First-principles data

elementary step CH2CHCH2* + O* → CH2CCH2* + OH* on Ir(111)
functional: optB88-vdW//rev-vdW-DF2
remark: the same calculation in rev-vdW-DF2 missed its lab check
barrier height from the separately adsorbed reactants: 1.49 eV

the reaction Me-amd* + NH3* → HMe-amd* + NH2* on Ru(0001), HMe-amd: N,N'-dimethylacetamidine, Me-amd: N,N'-dimethylacetamidinate
functional: rev-vdW-DF2
remark: this method missed its lab check
barrier height from the separately adsorbed reactants: 0.74 eV